Calculated properties

* H-covered Si(001)-2×1, reaction H* + H* → H2(g) (recombinative desorption; both atoms leave one Si atom) with both atoms from the first of two neighbouring top atoms that aren't dimerised (SiH-H and SiH-H), A = 2.36 nm² per surface cell: RPBE//r²SCAN+rVV10 (remark: not checked against measurements) energy of reaction to the separated products 1.34 eV, reaction energy with products still adsorbed 1.76 eV
* interstitial H atom in the vicinity of the a-HfO2/a-InGa3Zn2O8 interface, depth of 1.1 Å in amorphous InGa3Zn2O8 from interface 1, 1 O neighbor(s) in charge state +1, 2 Zn neighbor(s) in charge state -1, EF = E_VBM of a-InGa3Zn2O8, referenced to molecular H2: r²SCAN (remark: one site in one model; not checked against measurements) formation energy (q = +1) -2.64 eV, formation energy (q = -1) 3.11 eV
* Cu2O(100) with 5.6 bridging OH per nm² (a model of copper's native oxide), MoCl5 adsorbed on a full inhibitor layer of butanethiol (bound by BuSH + OH* → C4H9S* + H2O; 5.6 per nm²), less one molecule per cell,, 1.43 nm² cell: transition-state theory on HSE06-D3(BJ)//r²SCAN+rVV10 (remark: not checked against measurements; its electronic state is in doubt; with estimated vibrations) activation energy for molecular desorption from the Arrhenius equation at 400 °C 1.59 eV, log10 of the molecular desorption rate constant in s⁻¹ at 250 °C 2.8, log10 of the molecular desorption rate constant in s⁻¹ at 400 °C 6.3, log10 of the molecular desorption rate constant in s⁻¹ at 550 °C 8.4
* α-aluminum fluoride in #167, N interstitial, chemical potentials referenced to the elemental phases: r²SCAN with HSE06 band edges (remark: a lower state may be missing; not checked against measurements) formation energy (EF = Eg/2) 5.55 eV, lowest-formation-energy charge state at midgap 0.00 e
* m-hafnium oxide, complex formed by Si substituting for Hf and a N interstitial, charge 0, spin 1/2, about C1 symmetry, nucleus: Hf with 7 O at 2.00 to 2.19 Å, 3.07 Å from the atom with the most spin: PBEsol on HSE06 geometries (remark: this charge is never the stable one) net unpaired spin inside the atomic Voronoi polyhedron 0.010 electrons
* clean (100) surface of TiN, surface Ti atom (bonded to 5 N, and to N of the adsorbate; level with the adsorbate-free surface's top heavy atom; one of 3 alike) beside adsorbed atomic N, coverage 0.86 × 10¹⁴ cm⁻²: r²SCAN on r²SCAN+rVV10 geometries (remark: a bond of the surface opens) Bader charge on Ti in the ground state 1.86 e, Q_Bader of Ti (final state, incl. core-hole charge) 1.49 e, highest minus lowest initial-state Ti 2p3/2 core-level shift (CLS) among like atoms 0.18 eV
* amorphous multicomponent oxide with In, Ga and Zn cations in a mole ratio of 1:1:2, Zn atom (neighbours O at 1.92, 2.00 and 2.06 Å; H at 1.65 Å; nearest metal Zn at 2.81 Å; 1.65 Å from the defect) at an O vacancy holding one H (charge +1; as H on metal; the missing O was bonded to 1 In and 2 Zn; nearest metals Zn at 1.8 Å, In at 2.0 Å, Zn at 2.8 Å, Zn at 2.9 Å and Zn at 3.0 Å): r²SCAN ΔSCF (remark: not checked against measurements; a learned potential made the glass; without the cell's charged background, about 0.2 eV higher per unit of positive charge) Zn 2p core-level binding energy shift relative to the Zn average in the defect-free film 0.40 eV
* an O vacancy with added NH near the interface of amorphous HfO2 on amorphous In3GaZn2O8, 0.5 Å into the amorphous In3GaZn2O8 from interface 1: TASK (remark: one site in one model; shallow levels aren't counted; the passivant doesn't stay bonded at the defect; includes a wider rearrangement of the stack) preferred charge state for a Fermi level at the valence band top of amorphous In3GaZn2O8 4 e, stable charge state at the CBM of amorphous In3GaZn2O8 0.00 e
* amorphous Ga-Zn oxide (Ga:Zn = 5:1), Zn atom (neighbours O at 1.92, 1.92, 2.01 and 2.14 Å; H at 1.86 Å; nearest metal Ga at 2.88 Å; 1.86 Å from the defect) at interstitial H (charge 0; as H on metal; nearest metals Zn at 1.9 Å, Ga at 1.9 Å, Ga at 2.2 Å, Ga at 2.9 Å and Zn at 2.9 Å): r²SCAN (remark: a learned potential made the glass; this form is never the stable one in HSE06) atomic s spin population ρs in the PAW sphere -0.005 electrons, l = 1 projected spin population in the atom's PAW augmentation sphere -0.002 electrons, d-projected spin population within the atomic PAW sphere 0.041 electrons
* non-crystalline SiO2 with 4.1 surface OH groups per square nanometer, HfCl4 adsorbed on a full inhibitor layer of butanoic acid (bound by nPrCOOH + OH* → C4H7O2* + H2O; 3.4 per nm²), surface cell area 1.45 nm², p = 10 Pa: transition-state theory on optB88-vdW//r²SCAN+rVV10 (remark: not checked against measurements; one patch of a glass that a learned potential made; the slab has a lower form; with estimated vibrations) log10 of the equilibrium site occupancy (fraction of sites) by the intact molecule at 250 °C, neglecting reactions 0.0
* amorphous multicomponent oxide with In, Ga and Zn cations in a mole ratio of 2:2:1, O atom (neighbours Ga at 1.81 Å (which has 4 O), Ga at 1.92 Å (5 O), In at 2.18 Å (6 O)), defect-free quenched configuration #1, spectral broadening 1 eV, measured ZnO peak used as the energy calibration standard: r²SCAN with a full core hole (remark: not checked against measurements; a learned potential made the glass) oxygen K-edge photoabsorption cross section at peak 1 of 2 1.11 Mb, peak absorption cross section at the oxygen K edge (2nd peak out of 2) 0.39 Mb
* addition channel of the gas-phase WO2Cl2 + CH3OH reaction leading to WO(CH3O)(OH)Cl2: r²SCAN-D4//ωB97X-D3(BJ) (remark: not checked against measurements) enthalpy barrier at 298 K with respect to the free reactants on the singlet potential energy surface 21.0 kJ mol⁻¹
* gas-phase dissociative electron attachment e⁻ + Ru(EtCp)Et(CO) → RuEt(CO) + EtCp⁻: PBE0-D3(BJ)//ωB97X-D3(BJ) (remark: not checked against measurements) thermochemical onset at 0 K 2.39 eV
* amorphous Si3N4 surface with 4.3 NH2 nm⁻² and 4.3 NH nm⁻², (benzene)(1,3-cyclohexadiene)ruthenium adsorbed on a full inhibitor layer of acetylacetone (enol) (bound by Hacac + NH2* → C5H7O2* + NH3; 3.4 per nm²), less one molecule per cell,, surface cell area 1.16 nm², p = 10 Pa: transition-state theory on r²SCAN+rVV10 (remark: not checked against measurements; one patch of a glass that a learned potential made; the slab has a lower form; with estimated vibrations) log10 of the equilibrium site occupancy (fraction of sites) by the intact molecule at 250 °C, neglecting reactions -8.2
* the reaction CH3C(C)C(CH2)CH2* + O* → CH3C(C)C(CH)CH2* + OH* on Ru(10-15): r²SCAN+rVV10//rev-vdW-DF2 (remark: not checked against measurements) reaction energy E_rxn, non-interacting separate adsorbates 0.58 eV
* amorphous Al2O3 between TiN(001) electrodes with 5.2 more O per nm², Al atom (bonded to 5 O at 1.73 to 2.16 Å; 3.9 Å into the amorphous Al2O3 from the electrode's outer plane) in a stack: PBEsol ΔSCF on r²SCAN geometries (remark: atoms' shifts narrowly missed their lab check; one small model of the interface; the stack has a lower, rebuilt form; the oxide's binding energies are probably too high) Al 2p core-level binding energy referenced to EF and calibrated against one experimental peak 74.62 eV